Simulation summary

BaMn$_2$Sb$_2$ in I4/mmm, K atom occupying a Ba lattice site, 1 out of 5 by DFT-PBE (remark: doubtful: it includes the strain energy of another functional's geometry) => ΔE$_{sub}$ 1.49 eV
Mg3SeTe2 in Imm2, Zn substituting for Mg (next to 1 Se and 3 Te), 1 in 15 by PET-OMat-S+D3(BJ) (machine-learned potential) => ΔE$_{sub}$ 0.98 eV
Zn$_3$In$_2$Te$_6$ in P3m1, Ge atom occupying an In lattice site (4-fold site), 1 out of 6 by PET-OMat-S (machine-learned potential) (remark: doubtful: it includes the strain energy of another functional's geometry) => ΔE$_{sub}$ 0.93 eV
LiPdGaCl6 in P-31c, Si substituting for Ga, 1 in 4 by MACE-MPA-0 (machine-learned potential) => ΔE$_{sub}$ 0.12 eV
WGeSi in I4mm, Hf substituting for W, 1 in 9 by DFT-PBE (remark: doubtful: it includes the strain energy of another functional's geometry) => ΔE$_{sub}$ -0.51 eV
BaSr$_2$Ti$_3$O$_9$ in P-3m1, Cl atom occupying an O lattice site (site 2 of 2), 1 out of 18 by DFT-PBE => ΔE$_{sub}$ 3.05 eV
famatinite-type Cu$_3$AsSe$_4$, Sb atom occupying an As lattice site, 1 out of 4 by DFT-r2SCAN (remark: doubtful: it includes the strain energy of another functional's geometry) => ΔE$_{sub}$ -0.27 eV
TiCuAl$_4$ in P4/nmm, vanadium atom occupying a Ti lattice site, 1 out of 4 by DFT-PBE => ΔE$_{sub}$ 0.42 eV
beta-MoSi$_2$ in P6$_2$22, Nb atom occupying a Mo lattice site, 1 out of 9 by revTPSS (remark: doubtful: it includes the strain energy of another functional's geometry) => ΔE$_{sub}$ -0.12 eV
Ca$_3$NbO$_4$ in Pm-3m, Na atom occupying a Ca lattice site, 1 out of 12 by PET-OMat-S (machine-learned potential) => ΔE$_{sub}$ 1.16 eV
MgCd$_4$ZnSe$_6$ in Pm, Te atom occupying a Se lattice site (site 2 of 6), 1 out of 12 by MACE-MPA-0 (machine-learned potential) => ΔE$_{sub}$ 0.52 eV
TaNbC2 in P-6m2, Mo substituting for Nb, 1 in 8 by PET-OMat-S (machine-learned potential) => ΔE$_{sub}$ 0.77 eV
ordered W$_{0.5}$Mo$_{0.5}$S$_{0.5}$Te$_{1.5}$ in P3m1, Br atom occupying a S lattice site, 1 out of 4 by rev-vdW-DF2 => ΔE$_{sub}$ 0.95 eV
Ge$_3$N$_4$ in I-43d, Si atom occupying a N lattice site, 1 out of 16 by DFT-r2SCAN (remark: doubtful: it includes the strain energy of another functional's geometry) => ΔE$_{sub}$ 3.65 eV
Li$_3$Al$_2$ in R-3m, Sn atom occupying an Al lattice site, +1% (0001) biaxial strain ({111} of the parent cubic lattice), 1 out of 14 replaced by DFT-PBEsol => ΔE$_{sub}$ -0.61 eV
ordered WS$_{0.5}$Te$_{1.5}$ in P3m1, Sb atom occupying a S lattice site, 1 out of 4 by rev-vdW-DF2 => ΔE$_{sub}$ 2.08 eV
InRu in Pm-3m, Hf atom occupying an In lattice site, 1 out of 16 by PET-OMat-S (machine-learned potential) => ΔE$_{sub}$ -2.51 eV
ordered Ga$_{0.5}$Al$_{0.5}$N in R3m, Cd atom occupying an Al lattice site, 1 out of 7 by DFT-PBEsol => ΔE$_{sub}$ 5.60 eV
GeSi$_2$ in P-3m1, As atom occupying a Si lattice site (next to 1 Ge and 3 Si), -1.2% (0001) biaxial strain ({111} of the parent cubic lattice), 1 out of 36 replaced by DFT (LDA) (remark: doubtful: it includes the strain energy of another functional's geometry) => ΔE$_{sub}$ 0.43 eV
ThCr2Si2-type YIr$_2$Si$_2$, Ge atom occupying a Si lattice site, 1 out of 10 by PET-OMat-S (machine-learned potential) => ΔE$_{sub}$ 0.84 eV
HfZrSi2O8 in I-4m2, Ga substituting for Si (site 2 of 2), 1 in 6 by DFT-PBE (remark: doubtful: it includes the strain energy of another functional's geometry) => ΔE$_{sub}$ 5.84 eV
AlTaCSi in R3m, Sb atom occupying a Si lattice site, 1 out of 7 by DFT-PBE => ΔE$_{sub}$ 0.57 eV
ordered GaP$_{0.5}$Sb$_{0.5}$ in P3m1, Te atom occupying a Sb lattice site, 1 out of 9 by DFT (LDA) (remark: doubtful: it includes the strain energy of another functional's geometry) => ΔE$_{sub}$ 0.10 eV
BiSb$_3$Te$_6$ in P1, Cl atom occupying a Te lattice site (site 3 of 6), 1 out of 18 by r2SCAN+rVV10 (remark: doubtful: it includes the strain energy of another functional's geometry) => ΔE$_{sub}$ -0.55 eV